Computed values

Task: estimate the r²SCAN on HSE06 geometries result for the La-Y pair (LaZr–YHf) in ordered Hf0.5Zr0.5O2 (space group Pc, No. 7) (polar orthorhombic phase, Hf and Zr in alternate (001) planes, charge -1, spin 1/2, about C1 symmetry, nucleus: Y with 7 O at 2.19 to 2.31 Å, part of the defect, 4.5 Å from the atom with the most spin) (remark: this charge is never the stable one; the isotropic part lacks core polarization).
Answer: isotropic ⁸⁹Y hyperfine coupling a -0.08 MHz and axial ⁸⁹Y hyperfine coupling b (A∥ = a + 2b) -0.05 MHz

Task: estimate the PBEsol on HSE06 geometries result for the Mg-Y pair (MgAl–YAl) in α-alumina (charge +1, spin 1, about C1 symmetry, nucleus: Y with 8 O at 2.07 to 3.04 Å, part of the defect, 3.11 Å from the atom with the most spin) (remark: the isotropic part lacks core polarization).
Answer: isotropic ⁸⁹Y hyperfine coupling a -6.44 MHz and axial ⁸⁹Y hyperfine coupling b (A∥ = a + 2b) -2.86 MHz

Q: What does DD-PBE0 on HSE06 geometries give for the Si-Si pair (SiY–SiY) in cubic yttrium oxide (space group Ia-3, No. 206) (charge +1, spin 1/2, on the Y site with 6 O at a mean 2.28 Å and the Y site with 6 O at a mean 2.28 Å, about C1 symmetry, nucleus: Y with 6 O at 2.25 to 2.81 Å, 3.82 Å from the atom with the most spin) (remark: hardly checked against measurements for such a metal; this charge is never the stable one; the orbital term is left out, and may be large; the isotropic part lacks core polarization)?
A: The isotropic ⁸⁹Y hyperfine coupling a is -66.3 MHz and the axial ⁸⁹Y hyperfine coupling b (A∥ = a + 2b) is -5.36 MHz.

Q: What does PBEsol on HSE06 geometries give for a substitutional Y impurity at the La site (YLa) in A-lanthanum oxide (charge -1, spin 1/2, about Cs symmetry, nucleus: Y with 7 O at 2.22 to 2.95 Å, part of the defect, 5.22 Å from the atom with the most spin) (remark: hardly checked against measurements for such a metal; the defect's images may have set the spin's place; the isotropic part lacks core polarization)?
A: The isotropic ⁸⁹Y hyperfine coupling a is 0.26 MHz and the axial ⁸⁹Y hyperfine coupling b (A∥ = a + 2b) is -0.84 MHz.